First-principles data

[revPBE+D3(BJ)] rhombohedral Sb2Te3 in R-3m, No. 166, 2D sheet, N = 3 layers: EA = 4.1 eV
[DFT-r2SCAN] trigonal Pt2Al3 in P-3m1, No. 164, Cd-for-Al substitution (CdAl) (11-fold site), (0001)-oriented, in-plane biaxial strain of -0.8%, 1 of 27 sites doped (remark: doubtful: it includes the strain energy of another functional's geometry): substitution energy = 1.5 eV